When a V5Ge(010) slab (#65) (18.4-Å-thick slab) is calculated with r2SCAN-L (remark: doubtful: it includes the strain energy of another functional's geometry), the surface energy is 3.01 J/m2.